Computed values

At the r²SCAN+rVV10 level, F on 1L 1T-ZrS2 (one adsorbed atom) (remark: may depend on the cell and k-mesh) shows a distance to the nearest Zr atom (at its lowest site) of 1.92 Å, a height above the clean surface's outermost atom (at its lowest site) of 1.41 Å, a Bader charge (at its lowest site) of -0.67 e and a magnitude of its Hirshfeld spin moment (at its lowest site) of 0.00 μB.